With PBEsol, we obtain for tetragonal Ni$_{3}$Pt$_{3}$Fe$_{2}$ in P4mm a N(E) within ~0.2 eV of E$_{F}$ of 0.937 states/eV per atom, a spin polarisation in the vicinity of the Fermi level of -54.37 % and a largest atomic spin magnetic moment of 3.025 μB.

Calculations on trigonal Mo$_{2}$WHfN$_{4}$ in P3m1 (external pressure of 2.5 GPa) with PBEsol yield a N(E) within ~0.2 eV of E$_{F}$ of 0.353 states/eV per atom.

With SCAN, we obtain for body-centered cubic Ta a N(E) within ~0.2 eV of E$_{F}$ of 1.293 states/eV per atom and an average Fermi velocity of 6.262 10⁵ m/s.

With LDA, we obtain for a nanosheet of CrSbS$_{3}$ (biaxial strain ε$_{∥}$ = -2.4%) a N(E) within ~0.2 eV of E$_{F}$ of 0.451 states/eV per atom, a spin polarisation in the vicinity of the Fermi level of 48.45 % and a largest atomic spin magnetic moment of 2.361 μB.

With r2SCAN, we obtain for orthorhombic VNb in Cmmm (under +1.5% shear between [100] and [001]) a N(E) within ~0.2 eV of E$_{F}$ of 1.510 states/eV per atom, an average Fermi velocity of 4.163 10⁵ m/s, an energy difference ΔE with respect to the unstrained lattice of 0.046 meV per atom and a τ of 0.039 GPa.

Calculations on tetragonal Ru$_{2}$HfY in P4/mmm with PBE yield a N(E) within ~0.2 eV of E$_{F}$ of 0.414 states/eV per atom and an average Fermi velocity of 6.813 10⁵ m/s.

Calculations on trigonal TaGaCGe in P3m1 with PBE yield a N(E) within ~0.2 eV of E$_{F}$ of 0.368 states/eV per atom.

With optB88-vdW, we obtain for PtMoS4 in P-3m1 (remark: doubtful) a N(E) within ~0.2 eV of E$_{F}$ of 0.211 states/eV per atom.

With PBEsol, we obtain for LaPd5 in P6/mmm (+3% biaxial strain in the (0001) plane) a N(E) within ~0.2 eV of E$_{F}$ of 0.847 states/eV per atom.

With r²SCAN+rVV10, we obtain for rock salt SnAs (remark: doubtful) a N(E) within ~0.2 eV of E$_{F}$ of 0.315 states/eV per atom.

With SCAN, we obtain for monoclinic NiPdRu$_{2}$Si$_{4}$ in Pm (remark: doubtful) a N(E) within ~0.2 eV of E$_{F}$ of 0.161 states/eV per atom.

With LAK, we obtain for tetragonal WTaC$_{2}$ in P4/mmm a N(E) within ~0.2 eV of E$_{F}$ of 0.382 states/eV per atom and an average Fermi velocity of 8.828 10⁵ m/s.